Simulation summary

compound  space group  case  method  remark  result
Ge  -  complex of substitutional C and a Ge vacancy, at the measured lattice, charge -1, spin 1/2, about Cs symmetry, nucleus: Ge with 4 Ge at 2.44 to 2.46 Å, 5.8 Å from the atom with the most spin, mean of 2 alike  PBEsol on HSE06 geometries  sensitive to the k-mesh  atomic spin population (Voronoi partitioning) 0.015 electrons
reaction Si₂Cl₆* → 2 SiCl₃* on Si-terminated Mo₃Si(110) precovered with 3.0 CO per nm²  -  1.35 nm² cell  rev-vdW-DF2  DFT didn't follow the whole path  Si–Si distance at the transition state (breaking bond) 3.03 Å; imaginary frequency of the transition state (magnitude, rigid slab) 53 1/cm; net Bader charge on the adsorbate in the activated complex -1.00 e; ZPE correction to E_a,fwd -0.07 eV
cubic BAs  F4̄3m, cubic  in shear on (111) along [1-10], other stresses relaxed  DFT-r2SCAN  -  relative change in shear-plane spacing at 21% shear strain 1.2 %; relative change in shear-plane spacing at 24.5% shear strain 1.4 %; relative change in shear-plane spacing at 28% shear strain 1.5 %; relative change in shear-plane spacing at 31.5% shear strain 1.7 %; relative change in shear-plane spacing at 35% shear strain 2.0 %; relative change in shear-plane spacing at 38.5% shear strain 2.5 %
m-HfO₂  -  complex of Hf-site W and an interstitial H atom, charge 0, spin 1/2, about C1 symmetry, nucleus: Hf with 7 O at 2.04 to 2.26 Å, 3.34 Å from the atom with the most spin  PBEsol on HSE06 geometries  hardly checked against measurements for such a metal; the isotropic part lacks core polarization  isotropic hyperfine coupling constant of ¹⁷⁷Hf 11.2 MHz; ¹⁷⁷Hf dipolar HFC A_dip (A∥ = A_iso + 2A_dip) -0.39 MHz
the reaction HCOOH* → HCOO* + H* on Rh(111) precovered with 2.5 Me-amd per nm²  -  1.57 nm² cell, Me-amd: N,N'-dimethylacetamidinate  optB88-vdW//rev-vdW-DF2  not checked against measurements  energy of reaction with all species adsorbed separately -0.54 eV
amorphous SnO₂ network  -  reaction Sn-O + NH3 → Sn-NH2 + H-O of one molecule with one Sn-O bond, at one 2.04 Å bond picked for a low product, with the attacked Sn bonded to 6 O, and the leaving O to 2 Sn at an angle of 141° to the bond  PBE0-D3(BJ) on r²SCAN+rVV10 geometries  barely checked against measurements; a learned potential made the glass; other bonds change too; probably about 0.2 eV too low, to judge by coupled cluster on molecules; the search is unsure in glasses with a metal  energy of the transition state with respect to the separated reactants (free molecule and glass) 0.26 eV; activation energy E_a from the lowest-energy pre-reaction state at the bond 0.18 eV
amorphous In-Ga-Zn oxide (In:Ga:Zn = 5:1:3)  -  In atom (bonded to 6 O; to 5 O without the defect; 3.09 Å from the defect) at interstitial H (charge -1; as a hydroxyl; nearest metals Zn at 2.3 Å, In at 2.6 Å, Ga at 2.8 Å, In at 2.9 Å and Zn at 3.0 Å)  DFT-r2SCAN  such values missed their lab check, which had only other elements; a learned potential made the glass; it may ionize in a larger cell; metals trap two of the electrons, and in HSE06 such forms are almost never as stable as charge +1  quadrupole coupling constant C_Q of ¹¹⁵In -168 MHz; quadrupolar asymmetry parameter η_Q 0.55
OH-terminated α-quartz SiO₂(0001) (geminal silanols, 9.7 OH/nm²)  -  etch step (*O)SiCl3 + HCl(g) → *OH + SiCl4(g) (HCl breaking the last Si-O back bond; once the site has reacted with 1 HCl), 1.44 nm² cell  HSE06-D3(BJ)//r²SCAN+rVV10 with a CCSD(T) cluster correction  not checked against measurements  energy of adsorption before reaction (negative = favourable) -0.34 eV; ΔE (separated reactants → separated products) 0.16 eV; energy change on forming the adsorbed products from the separated reactants -0.39 eV; desorption energy E_des of the volatile product 0.55 eV
gas-phase dissociative ionization e⁻ + Hf(MeCp)(NMe2) → Hf(MeCp) + NMe2⁺ (rearranged) + 2 e⁻  -  -  r²SCAN-D4//ωB97X-D3(BJ)  not checked against measurements; a ground state's spin is unsure  thermochemical threshold at 0 K 9.74 eV
cubic Al₄Sb₃As  P4̄3m, cubic  Al-site C, an ordered alloy  DFT-HSE06  this method missed its lab check on levels  full width at half maximum of the emission band at 300 K for hole capture at charge 0 0.22 eV
monoclinic Al₇BN₈  Cm, monoclinic  Al-site Pb, an ordered alloy, on the 4b site with 4 N neighbours at a mean 1.90 Å  DFT-HSE06  spin-orbit coupling matters here, and is left out; a charge may not be stable; the carriers may be the host's own; the host's gap may be too narrow; this method missed its lab check  (3−/1−) thermodynamic transition level above the valence band edge 4.96 eV; (3−/1−) thermodynamic transition level below the conduction band edge 0.09 eV
diamond cubic Si  Fd-3m  Pt on Si's site next to Se on Si's site, charge 0, spin 1, about C3v symmetry, nucleus: Si with 4 Si at 2.36 Å, 3.81 Å from the atom with the most spin, mean of 6 alike  DFT-HSE06  the ground state is unsure; sensitive to the k-mesh; rough, as it's sensitive to the k-mesh; the isotropic part lacks core polarization  ²⁹Si A-tensor principal component of least magnitude -17.9 MHz; intermediate-magnitude principal value of the ²⁹Si hyperfine tensor -18.9 MHz; ²⁹Si principal hyperfine coupling constant of largest magnitude -24.3 MHz
CrF3(01-12) at its fivefold site  -  reaction Cr* + 3 F* + 3 Sn(acac)2(g) → Cr vacancy + Cr(acac)3(g) + 3 SnF(acac)(g) at a top Cr atom (originally bonded to 5 F), 1.27 nm² cell  r²SCAN+rVV10  this method missed its lab check on which materials etch; includes a rearrangement of the surface  overall reaction energy per atom removed 3.07 eV
Ni at the Σ3 (112)[1-10] symmetric tilt grain boundary in fcc Al  -  interstitial, 2.56 solute atoms per nm²  LAK + Landauer transport  the same calculation in r2SCAN missed its lab check on pure metals' clean boundaries; the solute changed the boundary's structure; may not be converged  RA_doped − RA_clean 0.147 fΩ m²; AR 0.498 fΩ m²; mean electron reflection probability 40.8 %; ballistic Landauer conductance per unit area 0.8205 ×10¹⁵ S/m²
clean ZrN(100) surface with an adsorbed Ta_6 cluster  -  unreacted with the surface  r²SCAN+rVV10  this method missed its lab check; a larger cell may hold a lower, longer shape; the program warned about an electronic state  energy of the heaped or upright form relative to the flat-lying form 1.04 eV
gas-phase reaction NiBr2 → NiBr + Br  -  -  a collision-limit estimate on CCSD(T)//PBE0-D3(BJ)  not checked against measurements; the program warned about an electronic state  log₁₀ of the upper-bound high-pressure-limit rate coefficient in s⁻¹ at 200 °C -18.2; log₁₀ of the upper-bound high-pressure-limit rate coefficient in s⁻¹ at 300 °C -12.1; log₁₀ of the upper-bound high-pressure-limit rate coefficient in s⁻¹ at 400 °C -7.9
Ca-Zr co-doped h-BN-like Al₀.₇₅Sc₀.₂₅N (8.33% Ca, 8.33% Zr of cation sites), constrained to be planar  -  stress-free, one quasi-random Al28Sc12Zr4Ca4N48 cell  DFT-r2SCAN  not checked against measurements  E − E_wz 90.5 meV per formula unit
reaction cyclo[C(CH3)(Si)CHCHCHCH]* → (MeCp)* + Si* on Sc/Si-terminated ScSi(010) (axes c < a < b)  -  -  optB88-vdW//rev-vdW-DF2  not checked against measurements  energy of reaction with all species adsorbed separately -1.67 eV
Ba-doped Sr₄Ti₃O₁₀ (Ruddlesden-Popper phase, 4 Sr replaced per 2 formula units)  -  lowest arrangement found, stress-free, space group Fmm2, the ideal Ruddlesden-Popper cell's axes a ≤ b, single domain at 0 K and fixed strain  r²SCAN+rVV10 with PBEsol's Born charges and ε∞  this method missed its lab check; functionals disagree over twofold along one direction; functionals disagree on whether it's polar; the cell is polar, so this may be a frozen ferroelectric's response  lowest eigenvalue of ε(0) 46.9; intermediate principal static dielectric constant 149; maximum static dielectric eigenvalue ε_max 230
Si vacancy near the SiO₂/Si₀.₇₅Ge₀.₂₅(110) interface (Si₀.₇₅Ge₀.₂₅ strained to Si)  -  6.5 Å into the Si0.75Ge0.25 from interface 2, at a site bonded to 2 Ge + 2 Si  HISS  one site in one model; the same calculation in HSE06 missed its lab check  effective Hubbard correlation energy U of the defect at charge +1 0.25 eV; effective Hubbard correlation energy U of the defect at charge 0 0.78 eV
CH3C(CH2)CH3 adsorbed on Al/Ru-terminated RuAl(110)  -  -  detailed balance with unit sticking on optB88-vdW//rev-vdW-DF2  the same calculation in rev-vdW-DF2 missed its lab check on binding energies  log10 of the desorption rate constant in s⁻¹ at 200 °C 5.0; log10 of the desorption rate constant in s⁻¹ at 300 °C 7.2; log10 of the desorption rate constant in s⁻¹ at 400 °C 8.7
h-BN  P6₃/mmc, hexagonal  complex of B-site Be and B-site C, at the measured lattice, charge 0, atom: Be with 3 N at 1.53 to 1.59 Å, part of the defect  PBEsol ΔSCF on r²SCAN geometries  such values missed their lab check, which had only other elements  Be 1s binding energy minus that of beryllium substituting for boron in charge state -1 1.39 eV
bare InAs(110)  -  reaction H2 → H* + H* (dissociative adsorption), 1.57 nm² cell  r²SCAN+rVV10  this method missed its lab check on barriers  energy barrier measured from the adsorbed state 1.49 eV; relative energy of the transition state (zero = separated reactants) 1.41 eV; activation energy for the back reaction 0.98 eV; energetic span of the reaction path (largest rise from any state to a later one) 1.49 eV
Cs_i in amorphous Si₂N₂O  -  charge +1, mean over cells  DD-PBE0 on r²SCAN geometries  not checked against measurements; a learned potential made the glass; the guest binds to a flaw of the glass in some cells; the glass settles at the lowest site, which raises the barrier; a lower path may be missing  migration barrier over 10 Å from the lowest-energy site 7.29 eV
one Si atom on a free-standing h-BN sheet, one layer thick, with a 21.8° tilt boundary of pentagonal and heptagonal rings containing B–B bonds  -  the relaxed defect's two sides differ, and one is called the upper, where it lands from below  r²SCAN+rVV10  -  height above the mid-plane of the sheet -1.64 Å; Bader charge on Si 0.81 e; μ_Si (PAW sphere) 0.00 μB; minimum interatomic distance d_min between guest silicon and the sheet's nitrogen 2.07 Å; minimum interatomic distance d_min between guest silicon and the sheet's boron 2.19 Å; maximum atomic displacement Δr_max within the membrane 0.33 Å
Ru(0001) slab with an ordered (2×2) overlayer of O adatoms in threefold hcp positions (¼ monolayer)  -  O atom (in C12H9Co2O6; bonded to C, and to Ru of the surface; O-C 1.24 Å, O-surface Ru 2.19 Å; one of 2 alike) of reacted dicobalt hexacarbonyl tert-butylacetylene (split into C12H9Co2O6 (on O and Ru) and H (on Ru)), coverage 0.57 per nm²  r²SCAN on r²SCAN+rVV10 geometries  other products may be lower  Bader charge on O in the ground state -1.11 e; QTAIM charge of O in the presence of the core hole, including the hole's charge -0.74 e; number of electrons gained by the adsorbate on core-hole formation from Bader analysis, which overestimates the charge transfer 0.86; peak-to-peak variation of the initial-state oxygen 1s shift among like atoms 0.10 eV
reaction Co(Me-amd)2* → Co(CH3NC(CH3)NCH2)(Me-amd)* + H* on Co/Si-terminated CoSi(100) precovered with 3.8 I per nm²  -  1.56 nm² cell, Me-amd: N,N'-dimethylacetamidinate  harmonic transition-state theory on rev-vdW-DF2  this method missed its lab check on clean surfaces' barriers; the barrier may be far too high, as the path may not begin at the reactant's lowest pose; the search may have missed a lower arrangement of the layer; any barrier to entering the layer is left out; may be too fast, as any rise to the separated fragments isn't counted  log10 γ (reaction probability per gas-phase collision with the surface, no blocking by the layer, 300 °C) 0.0
amorphous Ga-Zn oxide (Ga:Zn = 1:2)  -  O atom (bonded to 2 Ga and 1 Zn; 2.77 Å from the defect) at an O vacancy holding one H (charge +1; as H on metal; the missing O was bonded to 3 Ga; nearest metals Ga at 1.8 Å, Ga at 1.9 Å, Ga at 2.5 Å, Zn at 3.4 Å and Zn at 3.6 Å)  DFT-r2SCAN  not checked against measurements; a learned potential made the glass; includes a lasting rearrangement of the glass; without the cell's charged background, about 0.2 eV higher per unit of positive charge; with the core hole its sign may differ  initial-state O 1s core-level binding energy shift relative to the O average in the defect-free film 0.32 eV; ΔE_B(O 1s, initial state) with respect to the same site in the defect-free cell 0.34 eV
Sr-doped polar orthorhombic Hf₀.₅Zr₀.₅O₂ (Pca2₁) with Sr on 3.12% of cation sites and charge-compensating vacancies on 1.56% of O sites  -  (001) film at +1% biaxial strain, one quasi-random Zr16Hf15SrO63 cell, uniform polarization reversal with the polar and spacer layers swapping roles  DFT-r2SCAN  not checked against measurements  polarization switching barrier 24.6 meV per formula unit; E_reversed − E_initial (dopants fixed in place) 14.4 meV per formula unit; spontaneous polarization P_s (half the switched charge along c) 43.6 μC/cm²
reaction Cu(P(CH3)3)(acac)* → Cu(CH3C(O)CHC(CH2)O)(P(CH3)3)* + H* on Al-terminated θ-CuAl2(001) precovered with 5.5 CH3 per nm²  -  1.83 nm² cell, acac: acetylacetonate  optB88-vdW//rev-vdW-DF2  the same calculation in rev-vdW-DF2 missed its lab check on clean surfaces' barriers; the surface itself rearranges; the layer rearranges into a higher form than its reference, and a lower one may exist; it may split as it lands  energy barrier for the surface reaction from the adsorbed initial state 1.58 eV
shorted FeCAP made of (111)-oriented Pca21 ZrO₂ and Ru(0001) electrodes  -  6 cation planes thick, hcp Ru strained to fit the film, abrupt single-domain model, polarization counted from cubic fluorite, with 1/2 O added for each outermost cation at its top interface, polarized away from the top interface  PBEsol on r²SCAN+rVV10 geometries  the same calculation in HSE06 missed its lab check  electron Schottky barrier height with polarization pointing away from the interface 1.80 eV; φ_Bn at the interface where P points from the film into the electrode 1.62 eV; p-type SBH (polarization away from the interface) 2.01 eV; Φ_p (P pointing toward the interface) 2.19 eV
alpha-Al2O3  R-3c  Hf on Al's site next to interstitial H, charge -1, spin 1/2, about C1 symmetry, nucleus: O with 3 Al at 1.83 to 1.88 Å and 1 Hf at 2.07 Å, 2.07 Å from the atom with the most spin  r²SCAN on HSE06 geometries  -  oxygen-17 quadrupole coupling constant (QCC) 2.40 MHz; atomic spin population (Voronoi partitioning) 0.062 electrons